First-principles data

compound; case; method; remark; result
CH3CH2I(ads) → CH2CH2I(ads) + H(ads) on MeCp-covered Ru(0001) (1.9 MeCp/nm²); in-plane cell area 1.59 nm²; harmonic transition-state theory on rev-vdW-DF2; "this method missed its lab check on clean surfaces' barriers; the saddle is mainly another motion than the bond's breaking; further bonds break past the saddle"; "log10 of the forward rate constant in s⁻¹ (200 °C) 12.9; log10 of the forward rate constant in s⁻¹ (300 °C) 12.8; log10 of the forward rate constant in s⁻¹ (400 °C) 12.8"
Cl elimination from adsorbed SiBrCl3 to adsorbed SiBrCl2 on Si-terminated ZrSi2(021) (lattice axes c < a < b); -; harmonic transition-state theory on RPBE//rev-vdW-DF2; "DFT didn't follow the whole path; the reactant is unbound in this method, so this means little"; "log10 of the forward rate constant in s⁻¹ (200 °C) 5.9; log10 of the forward rate constant in s⁻¹ (300 °C) 7.0; log10 of the forward rate constant in s⁻¹ (400 °C) 7.8"
the reaction C2H4* → CH2CH* + H* on Al/Cu-terminated θ-CuAl2(101); -; harmonic transition-state theory on r²SCAN+rVV10//rev-vdW-DF2; the same calculation in rev-vdW-DF2 missed its lab check on barriers; "log10 of the forward rate constant in s⁻¹ (200 °C) 2.9; log10 of the forward rate constant in s⁻¹ (300 °C) 4.7; log10 of the forward rate constant in s⁻¹ (400 °C) 5.9; log10 of the backward rate constant in s⁻¹ (300 °C, per site at unit coverages) 1.4; log10 of the reaction probability per collision from the gas (300 °C) -6.7"
SiH3Cl* → SiH2Cl* + H* step on Si-terminated TaSi2(10-12) at a CH3O precoverage of 7.9 nm⁻²; in-plane cell area 1.53 nm²; harmonic transition-state theory on optB88-vdW//rev-vdW-DF2; "the same calculation in rev-vdW-DF2 missed its lab check on clean surfaces' barriers; the surface itself rearranges; an adsorbed state may be short-lived; it may split as it lands; the layer has a lower arrangement that the search missed; the saddle has no imaginary mode on a rigid slab; the search may have missed a lower arrangement of the layer; may include a further rebuilding of the surface; the saddle is mainly another motion than the bond's breaking"; "log10 of the forward rate constant in s⁻¹ (200 °C) 10.4; log10 of the forward rate constant in s⁻¹ (300 °C) 10.8; log10 of the forward rate constant in s⁻¹ (400 °C) 11.1"
splitting of surface-bound MoO2I2 into surface-bound MoOI2 and one oxygen adatom on the molybdenum/silicon-terminated (110) face of tetragonal MoSi2; -; harmonic transition-state theory on optB88-vdW//rev-vdW-DF2; "the same calculation in rev-vdW-DF2 missed its lab check on barriers; it probably has a faster way to split; no saddle, as the path falls straight to the products"; "log10 of the forward rate constant in s⁻¹ (200 °C) 10.4; log10 of the forward rate constant in s⁻¹ (300 °C) 10.7; log10 of the forward rate constant in s⁻¹ (400 °C) 10.8; log10 of the backward rate constant in s⁻¹ (300 °C, per site at unit coverages) 8.1; log10 of the reaction probability per collision from the gas (300 °C) 0.0"
the reaction HCHO* → CH2* + O* on Rh(111) precovered with 1.3 hfac per nm²; 1.57 nm² cell, hfac: hexafluoroacetylacetonate; harmonic transition-state theory on optB88-vdW//rev-vdW-DF2; the same calculation in rev-vdW-DF2 missed its lab check on clean surfaces' barriers; "log10 of the forward rate constant in s⁻¹ (200 °C) 2.3; log10 of the forward rate constant in s⁻¹ (300 °C) 4.3; log10 of the forward rate constant in s⁻¹ (400 °C) 5.6; log10 of the backward rate constant in s⁻¹ (300 °C, per site at unit coverages) 2.2"
the reaction IrCp(CO)2* → Ir(cyclo[CCHCHCHCH])(CO)2* + H* on Ir(211) precovered with 7.7 CO per nm²; 1.82 nm² cell; harmonic transition-state theory on r²SCAN+rVV10//rev-vdW-DF2; "the same calculation in rev-vdW-DF2 missed its lab check on clean surfaces' barriers; an adsorbate's ring lies on the surface, and has nearly left its metal; an adsorbed state may be short-lived; may be too fast, as any rise to the separated fragments isn't counted"; "log10 of the forward rate constant in s⁻¹ (200 °C) 4.5; log10 of the forward rate constant in s⁻¹ (300 °C) 6.1; log10 of the forward rate constant in s⁻¹ (400 °C) 7.2"
reaction CH3CH(CH3)OH* → CH3CH(CH2)OH* + H* on Mo(110) with 1.1 toluene per nm² preadsorbed; in-plane cell area 1.75 nm²; harmonic transition-state theory on rev-vdW-DF2; "this method missed its lab check on clean surfaces' barriers; may be too fast, as any rise to the separated fragments isn't counted"; "log10 of the forward rate constant in s⁻¹ (200 °C) 5.6; log10 of the forward rate constant in s⁻¹ (300 °C) 6.7; log10 of the forward rate constant in s⁻¹ (400 °C) 7.6"
CH2CCH* dissociation into CH2C* and CH* on the Al/Ru-terminated RuAl(110) surface; -; harmonic transition-state theory on rev-vdW-DF2; this method missed its lab check on barriers; "log10 of the forward rate constant in s⁻¹ (200 °C) 3.5; log10 of the forward rate constant in s⁻¹ (300 °C) 5.2; log10 of the forward rate constant in s⁻¹ (400 °C) 6.4; log10 of the backward rate constant in s⁻¹ (300 °C, per site at unit coverages) 0.1"
Cp–SiCl3 bond breaking, cyclo[CH(SiCl3)CHCHCHCH]* → (Cp)* + SiCl3*, on Si/Ti-terminated C54 TiSi2 (131) (lattice parameters a < b < c); -; harmonic transition-state theory on optB88-vdW//rev-vdW-DF2; the same calculation in rev-vdW-DF2 missed its lab check on barriers; "log10 of the forward rate constant in s⁻¹ (200 °C) 10.1; log10 of the forward rate constant in s⁻¹ (300 °C) 10.7; log10 of the forward rate constant in s⁻¹ (400 °C) 11.1; log10 of the backward rate constant in s⁻¹ (300 °C, per site at unit coverages) -8.7; log10 of the reaction probability per collision from the gas (300 °C) 0.0"
Co(CO)3(NO)* → Co(CO)2(NO)* + CO* on Si-terminated CoSi2(111) with 3.6 CO nm⁻² preadsorbed; in-plane cell area 1.12 nm²; harmonic transition-state theory on r²SCAN+rVV10//rev-vdW-DF2; "the same calculation in rev-vdW-DF2 missed its lab check on clean surfaces' barriers; may be too fast, as any rise to the separated fragments isn't counted"; "log10 of the forward rate constant in s⁻¹ (200 °C) 6.5; log10 of the forward rate constant in s⁻¹ (300 °C) 7.6; log10 of the forward rate constant in s⁻¹ (400 °C) 8.4"
reaction H2* → 2 H* on Ni-terminated δ-Ni2Si(100) (axes b < a < c) precovered with 5.7 SiCl per nm²; in-plane cell area 1.05 nm²; harmonic transition-state theory on rev-vdW-DF2; this method missed its lab check on clean surfaces' barriers; "log10 of the forward rate constant in s⁻¹ (200 °C) 11.8; log10 of the forward rate constant in s⁻¹ (300 °C) 12.0; log10 of the forward rate constant in s⁻¹ (400 °C) 12.2; log10 of the backward rate constant in s⁻¹ (300 °C, per site at unit coverages) 10.5; log10 of the reaction probability per collision from the gas (300 °C, if the layer doesn't block it) -0.5"